Calculated properties

formula & symmetry & system & method & remark & result \\
\hline
Ba$_{2}$Ga$_{4}$PdZn$_{3}$ & P$\bar{4}$m2 & neutral vacancy on the gallium sublattice (site 2 of 3), calculated in a cell of 30 atoms & HSE & - & density of states within about 0.4 eV of the Fermi level 0.410 states/eV per atom \\
SrVNiAs2 & I-4m2 & neutral Ni vacancy, 25-atom cell & AM05 & - & density of states within about 0.4 eV of the Fermi level 0.549 states/eV per atom; spin polarisation near the Fermi level 46.71 %; net spin moment of the cell 4.991 μB; largest spin moment on one atom 1.281 μB \\
YLuCu4O8 & I-4 & - & PBEsol+DMFT & - & largest lasting moment of a d shell in the paramagnet 0.325 μB; largest instantaneous moment of a d shell 0.863 μB; mass enhancement of the quasiparticles 2.091 \\
CoCrP2 & P21/m & (010) surface, 10.7 Å film & r²SCAN & doubtful: it includes the strain energy of another functional's geometry & surface energy 1.83 J/m² \\
Sb$_{2}$SnSrZn & Cmc2$_{1}$ & - & HSE & doubtful: it includes the strain energy of another functional's geometry & formation energy -0.46 eV per atom \\
AlCaF$_{6}$In & P312 & substitutional lanthanum on the calcium site, 1 out of 6 & mBEEF & doubtful: it includes the strain energy of another functional's geometry & substitution energy 1.30 eV \\
Mg$_{2}$Nb$_{3}$Zn & P4/mmm & - & MGGAC & - & calculated band gap 0.00 eV \\
NiAs-type BaO & - & substitutional rubidium on the barium site, 1 out of 18 & r²SCAN+D3(BJ) & - & net spin moment of the cell 0.927 μB; largest spin moment on one atom 0.067 μB \\